Calculated properties

[WO2F2(OH)2]²⁻(aq), singlet with a distorted octahedral ligand arrangement | ωB97M-V/SMD//B3LYP-D4 with no outer waters | Wiberg bond order from W to F 0.38 | Wiberg bond order from W to oxo 1.55 | Wiberg bond order from W to hydroxide 0.67